HSE gives Ge2NiPtSi2Zr4 [Cm] a formation energy of -1.0 eV per atom. HISS gives W7Cr6 [R-3m] a density of states within about 0.4 eV of the Fermi level of 0.669 states/eV per atom. SCAN+rVV10 gives the (010) surface of MgHgS2 [Cm] (4.1 Å film) an ionization energy of 6.4 eV. HSE gives full-Heusler AuBa2Sb a lattice constant a of 8.276 Å, a density of 6.953 g/cm³, a mean distance to the nearest neighbour of 3.584 Å and a shortest distance between two atoms of 3.584 Å.